WIrCo2 (110) (Cmcm, orthorhombic), slab thickness = 9.1 Å
functional: mBEEF
calculated E_gap: 0.0 eV

Tl2MnGeCl6 (10-10) (R-3, rhombohedral), slab thickness = 8.3 Å
functional: LDA
remark: not the ground state; doubtful: it includes the strain energy of another functional's geometry
surface energy γ: 0.3 J m-2

Rb2BaO2 (C2/m, monoclinic), La substitutional on Ba, substitution level 1/7
functional: SOGGA11
remark: doubtful
total magnetic moment per cell: 0.000 Bohr magnetons
largest on-site spin moment: 0.000 Bohr magnetons

Mg7Pt2Au2 (Imm2, orthorhombic)
functional: PBEsol
average DOS within approximately ±0.4 eV of the Fermi level: 0.324 states/eV per atom